Compound & Symmetry & Case & Theory & Remark & Result \\
\hline
GaAl2N3 & Cm & neutral N vacancy (site 3 of 6), 36-atom cell & PBE & - & total magnetization of the cell 0.999 μ_B; largest local magnetic moment (spin contribution) 0.045 μ_B \\
ZrSnS$_4$ & P2/m, no. 10 & P replacing S (P$_{\mathrm{S}}$) (next to 2 Sn and 1 Zr), 6.25% P & PBE+D3(BJ) & - & total magnetization of the cell 0.926 μ_B; largest local magnetic moment (spin contribution) 0.259 μ_B \\
InAl3As4 & R3m & Sn substituting for As (site 4 of 4), 6.25% Sn & PBE & doubtful: the moment doesn't fit the electron count, so bands are partly filled on this k-mesh & total magnetization of the cell 0.559 μ_B; largest local magnetic moment (spin contribution) 0.121 μ_B \\
ordered Hf$_{0.25}$Zr$_{0.25}$Ti$_{0.5}$O$_2$ & Cmm2, no. 35 & P replacing O (P$_{\mathrm{O}}$) (site 2 of 4), 3.12% P & PBEsol & - & total magnetization of the cell 1 μ_B; largest local magnetic moment (spin contribution) 0.326 μ_B \\
ordered Sc$_{0.125}$Ga$_{0.5}$Al$_{0.375}$N & Pm, no. 6 & neutral Ga vacancy defect (Vac$_{\mathrm{Ga}}$) (site 1 of 4), 32-atom cell & PBEsol & doubtful: the cell, or its vacuum, may be too small for this result & total magnetization of the cell 0.998 μ_B; largest local magnetic moment (spin contribution) 0.453 μ_B \\
ordered Si$_{0.125}$Ge$_{0.875}$ & P-43m, no. 215 & neutral Ge vacancy defect (Vac$_{\mathrm{Ge}}$) (next to 4 Ge), 32-atom cell & PBE & - & total magnetization of the cell 0.000 μ_B; largest local magnetic moment (spin contribution) 0.000 μ_B \\
ordered W$_{0.5}$Mo$_{0.5}$Se$_{0.5}$Te$_{1.5}$ & Cm, no. 8 & neutral Te vacancy defect (Vac$_{\mathrm{Te}}$) (site 6 of 6), 24-atom cell & LDA & doubtful & total magnetization of the cell 0.168 μ_B; largest local magnetic moment (spin contribution) 0.054 μ_B \\
antifluorite K$_2$S & - & As replacing S (As$_{\mathrm{S}}$), 1 in 8 & r2SCAN & - & total magnetization of the cell 1 μ_B; largest local magnetic moment (spin contribution) 0.349 μ_B \\
Ga$_5$AlAs$_6$ & R3, no. 146 & neutral Al antisite on the As site (Al$_{\mathrm{As}}$) (site 3 of 4), 48-atom cell & HSE06+D3(BJ) & doubtful & total magnetization of the cell 2 μ_B \\
WS2 & - & As substituting for S in a sheet, 12.5% As & PBE & doubtful & total magnetization of the cell 0.437 μ_B; largest local magnetic moment (spin contribution) 0.083 μ_B \\
parascandolaite (KMgF$_3$) & - & neutral Mg vacancy defect (Vac$_{\mathrm{Mg}}$), 40-atom cell & mBJ & - & total magnetization of the cell 2 μ_B; largest local magnetic moment (spin contribution) 0.290 μ_B \\
Ba2F2BrCl & P4mm & O substituting for Cl, 1 in 4 & r2SCAN & - & total magnetization of the cell 1 μ_B; largest local magnetic moment (spin contribution) 0.754 μ_B \\
TaNbO$_5$ & Pmn2$_1$, no. 31 & N replacing O (N$_{\mathrm{O}}$) (next to 2 Nb and 1 Ta), 1 in 20 & PW91 & - & total magnetization of the cell 1 μ_B; largest local magnetic moment (spin contribution) 0.599 μ_B \\
ordered Ge$_{0.5}$Si$_{0.5}$O$_2$ & C222$_1$, no. 20 & Ag replacing Si (Ag$_{\mathrm{Si}}$), 1 in 4 & PBE & - & total magnetization of the cell 1 μ_B; largest local magnetic moment (spin contribution) 0.246 μ_B \\
Ga$_3$Al$_2$NP$_4$ & R3m, no. 160 & S replacing P (S$_{\mathrm{P}}$) (site 3 of 4), 6.25% S & PBEsol & doubtful & total magnetization of the cell 0.300 μ_B; largest local magnetic moment (spin contribution) 0.023 μ_B \\
Ba$_3$BAsO$_3$ & P6$_3$/mmc, no. 194 & neutral B self-interstitial (B$_{\mathrm{i}}$), 32-atom cell & PBE & doubtful & total magnetization of the cell 0.120 μ_B; largest local magnetic moment (spin contribution) 0.016 μ_B \\